Simulation summary

Crystal & Symmetry & Case & Functional & Remark & Result \\
\hline
Hf2IrCu & Fm-3m & - & PET-OMat-S (machine-learned potential) & without LO-TO splitting & highest optical phonon frequency at Γ 136 cm^-1 \\
RbKSb2S4 & C2 & - & MACE-MPA-0 (machine-learned potential) & - & frequency of the lowest Γ-point optical mode (negative values denote imaginary frequencies) 19.18 cm^-1 \\
trigonal Hf$_{2}$Mo$_{3}$VC$_{6}$ & No. 156 & - & PET-OMAD-S (machine-learned potential) & - & elastic modulus C$_{44}$ 192.8 GPa; Poisson's ratio (Hill) 0.274; longitudinal wave speed c$_{L}$ in a polycrystal 6.872 km/s; speed of sound (shear waves, polycrystal) 3.836 km/s; Debye temperature from elastic constants 579.7 K \\
SiGeO4 & P1 & -0.5% biaxial strain in the (100) plane & PBEsol & without LO-TO splitting & highest optical phonon frequency at Γ 1088 cm^-1 \\
trigonal Pd$_{2}$Ga$_{2}$Ge & No. 164 & - & PBEsol & without LO-TO splitting & highest optical phonon frequency at Γ 220 cm^-1 \\
cubic magnesium telluride & No. 216 & +2.4% biaxial strain in the (001) plane, other dimensions held & r2SCAN & - & strain-induced change in total energy 9.784 meV/atom; mean biaxial stress (tension positive) 1.807 GPa \\
Bi$_2$Sr$_4$Rb$_3$KAs$_2$ & Imm2 & - & PET-OMat-S (machine-learned potential) & - & highest Gamma-point phonon wavenumber of the calculated cell 150.7 cm^-1; ΔH$_{mix}$ relative to KRb$_{3}$Sr$_{4}$Bi$_{4}$ (I4mm) and KRb$_{3}$Sr$_{4}$As$_{4}$ (I4mm) 8.257 meV/atom \\
rhombohedral In$_{3}$Al$_{2}$P$_{2}$Sb$_{3}$ & No. 160 & - & r2SCAN & without LO-TO splitting & highest optical phonon frequency at Γ 344 cm^-1 \\